DFT results

crystal; space group; case; functional; remark; result
NiCuAl2(110) surface; P4/mmm; 8.3 Å film; DFT-PBE; -; density of states within about 0.2 eV of the Fermi level 0.376 states/eV per atom
O'3-sodium nickel oxide(100) surface; -; 7.5 Å film; DFT-r2SCAN; doubtful: the cell's symmetry or starting geometry may have kept it from a lower structure; "density of states within about 0.2 eV of the Fermi level 0.174 states/eV per atom; spin polarisation near the Fermi level -99.98 %; largest spin moment on one atom 0.663 μB"
V3Ga; Cmmm; (010) surface, 6.2 Å film; RPBE+SOC; -; density of states within about 0.2 eV of the Fermi level 1.217 states/eV per atom
ordered Ta0.5Nb0.5C; P4/mmm; -; DFT-PBEsol; -; "density of states within about 0.2 eV of the Fermi level 0.328 states/eV per atom; mean Fermi velocity 8.798 10⁵ m/s"
PdTe2; -; (10-10) film, about 11 Å thick; DFT-PBEsol; doubtful; density of states within about 0.2 eV of the Fermi level 0.330 states/eV per atom
B2 RuAl; Pm-3m; -; DFT-PBE; -; "density of states within about 0.2 eV of the Fermi level 0.805 states/eV per atom; mean Fermi velocity 5.485 10⁵ m/s"
W2MoSi6; C2/m; -; r2SCAN+SOC; -; density of states within about 0.2 eV of the Fermi level 0.071 states/eV per atom
CoPtSi2; Pmc21; -; DFT-PBEsol; -; density of states within about 0.2 eV of the Fermi level 0.231 states/eV per atom